Calculated properties

r2SCAN+rVV10 predicts that the band of the skeletal bend at CH bonded to two C and Ru (mixed with the bend of CH bonded to two C and Ru; skeletal bend at Ru bonded to two C and 9 Ru; the higher in wavenumber of 2 such; one mode per cell) at the reacting site after the step C5H5* → C5H4* + H* (earlier: Cp is adsorbed alone) on clean Ru(0001) (1.0 nm² supercell) (remark: not checked against measurements; the product may have lower forms) has a per-cell infrared absorption intensity for light polarized normal to the surface of 0.0 km/mol.

DFT-PBEsol gives the band of the rock of CH2 bonded to C and Si (mixed with the rock of CH3 bonded to C; rock of CH2 bonded to two C; one mode per cell) at the reacting site after the step O-H* + Si(nPr)Cl3 → O-Si(nPr)Cl2* + HCl on α-cristobalite SiO2(101) with 4.9 single silanols per nm² (1.6 nm² cell) (remark: not checked against measurements; the product may have lower forms; rough, from few k-points) an infrared band strength per cell, summed over the two in-plane axes of 19 km/mol.

DFT-PBEsol gives the band of the bend of OH bonded to Ga and In (mixed with the bend of OH bonded to two Zn; the 3rd highest in wavenumber of 4 such; one mode per cell) at the reacting site before the step O-H* + MoO2Cl2 → O-MoO2Cl* + HCl on a-InGaZnO4 surface at a coverage of 6.9 OH/nm² (1.2 nm² supercell) (remark: not checked against measurements; one small patch, and a learned potential made the glass; rough, from few k-points) an infrared band strength per cell, summed over the two in-plane axes of 80 km/mol.

r2SCAN+rVV10 predicts that the band of the skeletal bend at C bonded to two C and O (mixed with the rock of CH3 bonded to C; antisymmetric Ir-O stretch of O bonded to C and Ir; the 2nd highest in wavenumber of 4 such; 6 modes per cell) at the reacting site after the step Si-H* + Ir(acac)3 → Si-Ir(acac)2* + Hacac on Si(100)-(2×1):H with one H bonded to each Si of every dimer (1.2 nm² supercell) (remark: not checked against measurements; the product may have lower forms) has a per-cell infrared absorption intensity for light polarized normal to the surface of 2.1 km/mol.

DFT-PBEsol gives the band of the N-H stretch of NH bonded to two Si (one mode per cell) at the reacting site after the step N-H* + Hf(OMe)4 → N-Hf(OMe)3* + MeOH on β-Si3N4(0001) with 6.0 NH2 and 6.0 NH per nm² (1.5 nm² cell) (remark: not checked against measurements; the product may have lower forms; rough, from few k-points) an infrared band strength per cell, summed over the two in-plane axes of 35 km/mol.

DFT-PBEsol gives the band of the antisymmetric deformation of CH3 bonded to C (mixed with the scissor of CH2 bonded to two C; 2 modes per cell) at the reacting site after the step O-H* + Si(nPr)Cl3 → O-Si(nPr)Cl2* + HCl on hydroxylated (0001) surface of α-Al2O3 at a bridging OH coverage of 15.3 nm⁻² (1.4 nm² supercell) (remark: not checked against measurements; the product may have lower forms) a per-cell infrared absorption intensity for light polarized normal to the surface of 8.6 km/mol.

DFT-PBEsol gives the band of the antisymmetric deformation of CH3 bonded to Al and Mo (the higher in wavenumber of 2 such; one mode per cell) at the reacting site after the step AlHMe2 → AlMe2* + H* on clean Mo(110) (1.1 nm² supercell) (remark: not checked against measurements; the product may have lower forms) a per-cell infrared absorption intensity for light polarized normal to the surface of 3.3 km/mol.

DFT-PBEsol predicts that the band of the N-H stretch of hydrogen-bonded NH bonded to three Al (one mode per cell) at the reacting site before the step N-H* + N-Hf(NH2)3* → (N)2Hf(NH2)2* + NH3 (earlier: HfCl4 binds at N-H and loses Cl as HCl, then NH3 replaces the grafted group's Cl with NH2, releasing HCl (three times)) on AlN(10-10) fully covered with Al–NH2 and N–H groups (one adsorbate per top-layer Al or N) (0.9 nm² supercell) (remark: not checked against measurements; another conformer than in r2SCAN+rVV10) has a per-cell infrared absorption intensity for light polarized normal to the surface of 36 km/mol.

rev-vdW-DF2 predicts that the band of the symmetric C-F stretch of CF bonded to C and two F (mixed with the skeletal bend at C bonded to C and two O; C-C stretch of C bonded to C and two O; one mode per cell) at the reacting site after the step OH* + CF3COOH → O2CCF3* + H2O on hydroxylated monoclinic HfO2(-111), with 2.3 terminal OH and 2.3 bridging OH per nm² (1.3 nm² cell) (remark: not checked against measurements; the product may have lower forms) has a per-cell infrared absorption intensity for light polarized normal to the surface of 16 km/mol.

r2SCAN+rVV10 gives the band of the bend of CH bonded to two C, Ir and Pt (mixed with the C-C stretch of CH bonded to two C and Pt; wag of CH2 bonded to C and Ir; the 4th highest in wavenumber of 5 such; one mode per cell) at the reacting site after the step Pt(MeCp)Me3 → C9H15Pt* + H* (Pt(MeCp)Me3 dissociates at a C-H bond of the ring's methyl) on clean Ir(111) (1.0 nm² supercell) (remark: not checked against measurements; the product may have lower forms) a per-cell infrared absorption intensity for light polarized normal to the surface of 0.1 km/mol.

rev-vdW-DF2 gives the band of the antisymmetric Mo-O stretch of O bonded to In and Mo (2 modes per cell) at the reacting site after the step MoO2Cl2 → MoO2Cl* + Cl* on bare C-type In2O3(111) (1.8 nm² supercell) (remark: not checked against measurements; other bonds also changed, which the equation doesn't show; the product may have lower forms) a per-cell infrared absorption intensity for light polarized normal to the surface of 1.1 km/mol.

r2SCAN+rVV10 predicts that the band of the umbrella of CH3 bonded to N (mixed with the antisymmetric deformation of CH3 bonded to N; 9 modes per cell) at the reacting site after the step Hf(NMe2)4 → Hf(NMe2)3* + NMe2* on bare Al(111) (1.1 nm² cell) (remark: not checked against measurements; the product may have lower forms) has a per-cell infrared absorption intensity for light polarized normal to the surface of 3.7 km/mol.